Computed values

Crystal; Symmetry; System; Functional; Result
KNa₄Cl₅; Immm; -; DFT (PBEsol); V/N 23.8 Å³ per atom
Ga2SeS; R3m; +1% biaxial strain in the (0001) plane; r2SCAN+D3(BJ); lowest q = 0 optical phonon frequency ν_opt (minus sign if imaginary) 73.59 cm-1
Hf2Zr2RuRh3; Cm; -; MACE-MPA-0 (machine-learned potential); V/N 17.9 Å³ per atom
Ta₂Nb₂CN; P3m1; -; HSE06 hybrid DFT; computed E_gap 0.00 eV